DFT results

Crystal	System	Functional	Remark	net unpaired spin inside the atomic Voronoi polyhedron [electrons]
diamond cubic Si	N(i)–As(Si) pair, charge +1, spin 1/2, about C1 symmetry, nucleus: Si with 1 N at 1.74 Å, 2 Si at 2.33 to 2.46 Å and 1 As at 2.40 Å, 2.98 Å from the atom with the most spin	r2SCAN on HSE06 geometries	this charge is never the stable one	0.017